When WO2Cl2 (Pmc21) is calculated with r2SCAN+U+rVV10, the net moment is 0.00 μB per atom. We ran r2SCAN meta-GGA on Sr3NiPd8 (R3m) and found that its bulk modulus is 100 GPa. We ran PET-OMat, harmonic, on a structure that the potential relaxed and DFT didn't on CuCo3O4 (P42/mmc) and found that its lowest optical phonon at Γ (negative if imaginary) by a learned potential is 34 cm⁻¹, its highest phonon at Γ without the LO shift by a learned potential is 538 cm⁻¹, its lowest phonon among the waves that double the cell (negative if imaginary) by a learned potential is 19 cm⁻¹, its most imaginary phonon (negative, or 0 if there is none) by a learned potential is 0 cm⁻¹, its top of the phonon spectrum by a learned potential is 549 cm⁻¹ and its mean phonon frequency by a learned potential is 292 cm⁻¹. We ran r2SCAN+U+rVV10 on AgFeO(SeO3) (P21) and found that its net moment is 0.00 μB per atom.